Simulation summary

Within LAK on r2SCAN geometries, an O atom (bonded to 2 In and 2 Ga at 1.94 to 2.37 Å) in amorphous In-Ga-Zn oxide (In:Ga:Zn = 2:3:1) (defect-free, quenched sample 8) (remark: such values missed their lab check; a learned potential made the glass) is found to have a nuclear quadrupole coupling constant C_Q of ¹⁷O of 1.69 MHz.